When monoclinic Ti3NbB4 (space group Pm) is calculated with MACE-MPA-0 (machine-learned potential) (remark: without LO-TO splitting), the maximum zone-center phonon frequency (no LO-TO splitting) is 621 cm⁻¹.
When a sheet of CaH2O2 (+0.75% biaxial strain in its plane) is calculated with PBE, the electron affinity is 1.23 eV.
We ran SevenNet-0 (machine-learned potential) on tetragonal In4P2AsSb (space group P-42m) and found that its lowest zone-center optical phonon frequency (negative if imaginary) is 50.09 cm⁻¹.
When SiO2 (amorphous, fused quartz) is measured, the bulk modulus is 36.5 GPa. We ran PBE+D3(BJ) on tetragonal SiO2 (space group I4/mcm) and found that its B0 is 48 GPa.
When rhombohedral LaLuAl2O6 (space group R32) (+2% uniaxial strain parallel to [0001]) is calculated with PBEsol, the a is 5.278 Å, the cell length c is 13.08 Å, the calculated density is 7.322 g/cm³, the average distance from each atom to its closest neighbor is 1.981 Å, the d_min(Lu–first shell) is 2.219 Å and the longest Lu bond length in the first coordination shell is 2.219 Å.
Experimentally, TiO2 (anatase, I41/amd) at ambient pressure has a hole mass of 0.8 m_e. We ran PBEsol on tetragonal TiO2 (space group P42/nmc) (external pressure of 8 GPa) (remark: doubtful) and found that its mh* (harmonic average over directions) is 1.055 m₀.
When trigonal Al3PAs2 (space group P3m1) (uniaxial ε_[11-20] = -3%, ε⊥ = 0) is calculated with PBE, the strain energy per atom is 9.136 meV/atom and the applied uniaxial stress (σ > 0 for tension) is -4.361 GPa.
When orthorhombic Ta2VN3 (space group Immm) is calculated with PBEsol, the cell volume per atom is 9.9 Å^3/atom.
We ran r²SCAN on tetragonal Ba2SnTiO6 (space group P4/mmm) (external pressure of 6 GPa) (remark: doubtful) and found that its mh* (harmonic average over directions) is 1.445 m₀.
When hexagonal NiBN2 (space group P-6m2) is calculated with rev-vdW-DF2, the E_form is 0.25 eV per atom.
We ran RPBE on orthorhombic PtAuCu2Zn4 (space group Pmmm) and found that its calculated band gap is 0.00 eV.
When Al2PAs (space group R3m) is calculated with WC, the calculated lowest direct band-gap energy E_dir is 2.122 eV.